DFT results

| Formula | Symmetry | Method | Energy separation between the two highest valence bands [eV] |
|---|---|---|---|
| ErAl3(BO3)4 (erbium aluminum borate) | #155 | r2SCAN | 0.00 |
| BaCs2O7Pa2 | #139 | r2SCAN | 0.10 |
| Br2CsF7 | #14 | r2SCAN | 0.00 |
| As2F7Rb | #1 | r2SCAN | 0.54 |
| C8H4FNO2 | P21/c | r²SCAN+rVV10 | 0.00 |
| NaAlF4 (sodium tetrafluoroaluminate) | #14 | r2SCAN | 0.06 |
| Hf3Pd4Bi4 | I-42m | r2SCAN | 0.00 |
| CuSe3TlZr | #63 | r2SCAN | 0.24 |
| Na2BeSiSe4 | I-4 | r2SCAN | 0.49 |
| HfO6Rb2Te | #225 | r2SCAN | 0.00 |
| Ba2PaS6Tl3 | #12 | r²SCAN+rVV10 | 0.11 |
| BGaH5NO9P2 | #14 | r2SCAN | 0.00 |